Computed values

At the HSE level, O8TiW2 (P2/c, #13) shows a magnetic moment per atom of 0.00 Bohr magnetons per atom. At the r²SCAN level, B4Co2V (Immm, #71) shows a magnetic moment per atom of 0.00 Bohr magnetons per atom. At the r²SCAN level, W17O47 (P2/m) shows a theoretical density of 7.49 g/cm^3, a formation energy ΔE_cp relative to the most competing phases of -2 meV atom⁻¹, a cohesive energy of 6.51 eV atom⁻¹ and a DOS(E_F) of 0.17 per eV per atom. According to r²SCAN+rVV10, Ag2GeHgS2Se2 (C2, #5) has a V/N of 24.3 Å^3/atom. According to RPBE, the (011) surface of orthorhombic GePd has a H adsorption energy (RPBE) of 0.03 eV. At the r²SCAN+rVV10 level, Ag2LaMg3 (P6/mmm, #191) shows a weighted surface energy γ̄ (Wulff shape) of 1.069 J/m^2, a surface area fraction of the dominant form on the equilibrium crystal shape of 26 %, a flatness of the Wulff construction of 1, an elongation of the Wulff shape of 1.09, an equilibrium crystal shape (ECS) sphericity Ψ of 0.98 and a formation energy E_f of 5 nm NPs of -0.024 eV atom⁻¹. According to r²SCAN, PdSc4Zn3 (P4/mmm, #123) has a ΔE_f of -0.54 eV atom⁻¹. According to r²SCAN+rVV10, Cd2Li5Sr3 (P4/mbm, #127) has a V/N of 29.8 Å^3/atom. At the r²SCAN+U level, the (110) surface of O7Si2Ti2 (C2/m, #12) shows a H2O adsorption energy at a metal or metalloid cation site of -1.06 eV, a CO adsorption energy at a metal or metalloid cation site of -0.62 eV and an adsorption energy difference (CO minus H2O) at a metal or metalloid cation site of 0.44 eV. At the HSEsol level, Ag7Br48Cs16NaNd8 (Fm-3m, #225) shows a theoretical density of 4.52 g/cm^3 and a formation energy ΔE_cp relative to the most competing phases of 18 meV atom⁻¹. According to r²SCAN, Fe3Pt3V2 (Pmmm, #47) has a shear modulus of 103 GPa and an elastic modulus (E) of 262 GPa. According to r²SCAN, CuFeGe2Ni (Pmma, #51) has a theoretical density of 8.18 g/cm^3, a formation energy ΔE_cp relative to the most competing phases of 40 meV atom⁻¹, a cohesive energy of 4.28 eV atom⁻¹ and a DOS(E_F) of 0.39 per eV per atom.